First-principles data

Compound	Symmetry	System	Theory	V/N [Å³ per atom]
Ba$_{6}$Bi$_{3}$N$_{2}$ (barium bismuth nitride)	I4/mmm, tetragonal	under uniaxial strain of +1% in the [110] direction	PET-MAD-S 1.6 (machine-learned potential)	37.8